DFT results

r²SCAN run on Bi6O8S [R-3] finished: E_f = -1.18 eV/atom
a fit to the RPA's screening (on r2SCAN's bands) run on ordered Mg0.75Hg0.25Te [P-43m] finished: inverse screening length = 1.09 Å⁻¹
r2SCAN+U run on Li3CrO4 (lithium chromate(V)) [Pmn2_1] finished: cell volume per atom = 10.4 Å3/atom
r²SCAN run on Sc2Pd3Sn [P-3m1] finished: rigidity modulus = 38 GPa, Young's modulus of elasticity = 104 GPa
r2SCAN+rVV10 run on InGa2AlO6 [C2/c] finished: crystal density = 5.73 g/cc, signed distance to the hull of all other phases (positive above) = 43 meV/atom, cohesive energy = 5.31 eV/atom
r2SCAN+rVV10 run on AgHg2InSe4 [Cm], (010) surface finished: surface energy γ = 0.34 J/m²
r²SCAN run on BaSi2-type strontium digermanide finished: bulk modulus K = 36 GPa
r²SCAN run on MnSb2O6 [P-31m] finished: crystal density = 5.99 g/cc, signed distance to the hull of all other phases (positive above) = 42 meV/atom, cohesive energy = 4.47 eV/atom
r2SCAN+rVV10 run on CaMg8Ga4 [I4/mmm] finished: rigidity modulus = 27 GPa, Young's modulus of elasticity = 69 GPa
the study of doping limits (r2SCAN, against HSE06's band edges) run on Cd2TeSe [I-42d] finished: p-type pinning energy relative to the VBM = -0.15 eV, EC − EF at the n-type doping limit = -0.723 eV
r²SCAN run on TiCoB3 [Cmcm], (010)-oriented surface (remark: on (010), O next to Co, H to B and Co) finished: DFT-r2SCAN energy of side-by-side H2O dissociation products = -0.23 eV
r2SCAN+rVV10 run on 3R-NbSe2 [R3m] (remark: the magnetic order is undecided) finished: net magnetic moment μ = 0.30 μ_B/atom
RPBE run on Pd2As [Cmc21] finished: DFT (RPBE) adsorption energy for H* = -0.32 eV, DFT (RPBE) adsorption energy for O* = 1.46 eV, hydrogen adsorption energy minus oxygen adsorption energy calculated with the RPBE functional = -1.77 eV
the study of a defect (r2SCAN, against HSE06's band edges) run on GeO (germanium monoxide) [P2_12_12_1], Al interstitial finished: ΔHf of the defect at EF = E_VBM + Eg/2 in its most favorable growth limit = 4.62 eV, formation energy of the interstitial with the Fermi level at midgap, referenced to the pure element = 0.39 eV
r²SCAN run on BaAg2SnTe4 [I222] finished: E_f = -0.66 eV/atom
revTPSS run on SrCa7Mg4O12 [P3m1] finished: crystal density = 3.60 g/cc